Simulation summary

[r2SCAN] orthorhombic Rb4HI3 (No. 65): density = 3.254 g/cm³, average nearest-neighbor distance ⟨dNN⟩ = 3.477 angstrom, a-axis lattice constant = 10.17 angstrom, lattice constant b = 14.31 angstrom, lattice constant c = 5.072 angstrom, mean interatomic distance between iodine and its 6 nearest neighbouring atoms = 3.653 angstrom